Simulation summary

a free-standing (111) film of 3 cation layers cut from polar orthorhombic (Pca21) HfO2, polar axis c, with 4 × (O replaced by 2 F) on each face per 45 Å² cell, faces named by its polarization as cut by r²SCAN+rVV10 (remark: not checked against measurements; the film left that phase as it relaxed, and what it became depends on the search) => excess stress per face along the cell's 7.11 Å edge (positive if tensile) -1.23 N/m, excess stress per face perpendicular to the cell's 7.11 Å edge (positive if tensile) -0.01 N/m, magnitude of the shear excess stress per face along the cell's 7.11 Å edge 0.05 N/m